Calculated properties

Within PBEsol ΔSCF on r2SCAN+rVV10 geometries, a surface Hf atom (bonded to 6 O, and to O of the adsorbate; 1.9 Å below the adsorbate-free surface's top heavy atom) beside reacted acetic acid (split into C2H3O2 (on Hf) and H (on O)) on hydroxyl-covered m-HfO2(-111) with terminal OH at 2.3/nm², bridging OH at 2.3/nm² and H2O at 2.3/nm² (adsorbed at an areal density of 0.76/nm²) (remark: its lab check passed, but had no case like this; other products may be lower; less sure for a transition metal in a compound) is found to have a Hf 4f7/2 binding energy shift relative to the substrate peak of 0.17 eV.